First-principles data

| Crystal | Symmetry | System | Theory | Result |
|---|---|---|---|---|
| Ag2CdGeSe3Te | #8 | +1% axial strain along [100] at fixed cross-section | MACE-MPA-0+D3(BJ) (machine-learned potential) | energy relative to the unstrained cell 0.534 meV/atom; uniaxial stress, positive in tension 0.620 GPa |
| Cu5Sn | #155 | strained +2.25% in shear between [1-100] and [0001] | PET-MAD-S 1.6 (machine-learned potential) | energy relative to the unstrained cell 0.993 meV/atom; shear stress 1.067 GPa |
| Ruddlesden-Popper Sr2TiO4 | I4/mmm | +4.5% uniaxial strain along [110], other dimensions held | rigid-ion Morse (force field) | energy relative to the unstrained cell 17.19 meV/atom; uniaxial stress, positive in tension 8.302 GPa |
| silicon (Si) | #12 | biaxially strained by +3.6% in the (010) plane, cell otherwise fixed | Stillinger-Weber (force field) | energy relative to the unstrained cell 34.73 meV/atom; mean in-plane stress, positive in tension 6.804 GPa |